TiCoPtGa (#119), at 2 GPa by MACE-MPA-0 (machine-learned potential) (remark: without LO-TO splitting) => ω_max(Γ) 240 cm-1